Calculated properties

PW91 predicts that CGeSi2 (P1, #1) has a N(E) within ~0.4 eV of EF of 0.088 states/eV per atom.

r2SCAN predicts that the CNZr2(11-20) surface (R-3m, #166) (8.2-Å-thick slab) (remark: doubtful: it includes the strain energy of another functional's geometry) has a surface energy per unit area of 3.1 J/m2.